DFT results

compound  symmetry  case  theory  remark  result
the reaction SiBrI2* → SiI2* + Br* on Si-terminated hexagonal MoSi2(10-11)  -  -  RPBE//rev-vdW-DF2  the surface itself rearranges  E$_{TS}$ − E$_{IS}$, with the adsorbed reactant as initial state 0.30 eV
hafnium monosilicide(210) surface  Pnma  outer planes as cut: Hf2/Hf2/Si2/Si2 at depths of 0.0/0.5/0.7/2.4 Å, axes: 6.9 × 3.8 × 5.2 Å  optB88-vdW//rev-vdW-DF2  not checked against measurements  E$_{surf}$ (at mid-range chemical potentials) 2.89 J m⁻²
the gas-phase reaction [Ti(NHMe)4]2 → 2 Ti(NHMe)4  -  -  ωB97M-V//PBE0-D3(BJ)  not checked against measurements  ΔH_298K of dissociation 110.0 kJ mol⁻¹; ΔG (298 K, 1 bar) 29 kJ mol⁻¹; ΔG (500 K, 1 bar) -24 kJ mol⁻¹; ΔG (700 K, 1 bar) -74 kJ mol⁻¹
perovskite SrTiO3 with 4 Ba for Sr in 8 formula units  -  one quasi-random cell, (001) film clamped to the lattice of SrRuO3, space group P42mc, pseudocubic axes a ≤ b  DFT (LDA)  not checked against measurements; for one orientation of the dopants  unit cell parameter a 3.864 Å; unit-cell edge length b 3.864 Å; unit cell parameter c 3.948 Å; volume per formula unit 58.95 Å^3; mean metal–anion–metal bridging angle between octahedra 174.8 deg
short-circuited Rh(111)/Hf$_{0.5}$Zr$_{0.5}$O$_2$(111)/Rh(111) capacitor with the film in the ferroelectric Pca2_1 phase  -  6 cation planes thick, ordered alloy, fcc Rh strained to fit the film, abrupt single-domain model, polarization counted from cubic fluorite, polarized from bottom to top, with one O vacancy just under cation plane 2 from the bottom (by its place in the cubic fluorite), on a site that is fourfold in the bulk, one per 45 Å², neutral cell  PBEsol with a finer k-mesh on r2SCAN+rVV10 geometries  not checked against measurements; the defect is spread over several sites  VFE (uncorrected, relative to O$_2$ at 0 K) 4.41 eV
gas-phase dissociative electron attachment e⁻ + SbHMe → SbMe⁻ + H  -  -  PBE0-D3(BJ)//ωB97X-D3(BJ)  not checked against measurements  thermochemical reaction threshold ΔE(0 K) 1.59 eV
wurtzite ZnO with Sr on 4.17% of the cation sites  -  stress-free, one quasi-random Zn46Sr2O48 cell  DFT-HSE06  not checked against measurements  a lattice parameter 3.278 Å; c lattice parameter 5.250 Å
Si dangling bond back-bonded to three N atoms near the interface of Si$_3$N$_4$ on the polar faces of Al$_{0.25}$Ga$_{0.75}$N  -  5.1 Å into the amorphous Si3N4 from interface 2, the N face, (000-1), of Al0.25Ga0.75N against Si3N4, total charge 0, reaction: Si-H + HF → Si-F + H2  HISS + transition-state theory with a kT/h prefactor  one path at one site in one model; not checked against measurements  log10(k$_f$/s⁻¹) with zero-point energy correction at 125 °C -9.3; log10(k$_f$/s⁻¹) with zero-point energy correction at 400 °C 0.0; common logarithm of the zero-point-corrected back-reaction rate in s⁻¹ at 125 °C 3.2; common logarithm of the zero-point-corrected back-reaction rate in s⁻¹ at 400 °C 7.4